Compound, Symmetry, System, Theory, Remark, "Calculated direct gap Eg,dir [eV]", measured
monoclinic ordered Ge0.5Si0.5AsCl, "C2, no. 5", -, HSE06@PBE, -, 1.791, -
tetragonal TaSbO5, "I4mm, no. 107", -, HSE06@PBE, -, 3.823, -
CdZnS2, Pm, +0.75% biaxial strain in the (001) plane, HSE06@PBE, -, 2.400, -
tetragonal Ca2TiSnO6, "I4/m, no. 87", -, PBE, -, 2.780, -
cubic SrTiO3, Pm-3m, -1% biaxial strain in the (001) plane, GW (G0W0 from LDA), -, 3.846, "unstrained SrTiO3 (cubic perovskite, Pm-3m): smallest direct gap 3.75 eV (Γ-Γ)"
rhombohedral ZrSSe, "R3m, no. 160", -, PBE, -, 0.182, -
Li2AgHF2, P-3m1, -2.25% biaxial strain in the (0001) plane, r2SCAN+SOC, doubtful: the gap is so narrow that the bands may be crossed or inverted, 2.764, -
tetragonal KBiTi2O6, "P4/mmm, no. 123", -, revTPSS, -, 2.267, "K0.5Bi0.5TiO3 (alloy, P4mm): optical gap 3.01 eV (ceramic, direct-gap Tauc plot, UV-visible Tauc plot)"
orthorhombic Sb2Se3, "Pnma, no. 62", "(100) biaxial strain, ε = +1%", PBE0@PBE, -, 1.901, "unstrained Sb2Se3 (orthorhombic, Pnma): smallest direct gap 1.17 eV (298 K)"
cubic BaTiO3, "Pm-3m, no. 221", Pm-3m starting model, GW (G0W0 from PBE), -, 3.161, "band gap 3.41 eV (thermal gap from high-temperature equilibrium conductivity (above 600 C), conductivity minimum vs PO2)"
rhombohedral ZnSiN2, "R3m, no. 160", -, r2SCAN+rVV10, -, 1.132, -
galena (PbS), Fm-3m, -, GW (G0W0 from PBE), -, 0.806, "smallest direct gap 0.41 eV (rocksalt, 300 K, direct)"